formula; symmetry; method; remark; result
Mg2Hg2Te3Se; Cm; SevenNet-0 (machine-learned potential); -; bulk modulus 36 GPa
KSbTe2; R-3m; DFT (PBEsol); doubtful; "mean electronic relative permittivity 13.56; long-wavelength refractive index (mean over directions) 3.682"
ordered Sn0.25Ge0.75Se2; C2; DFT (PBEsol); -; "mean distance from Ge to its 4 nearest neighbours 2.374 Å; mean distance from Sn to its 4 nearest neighbours 2.554 Å"
BaAg2InSn; I-4m2; PET-MAD-S 1.6 (machine-learned potential); -; volume 27.3 Å³ per atom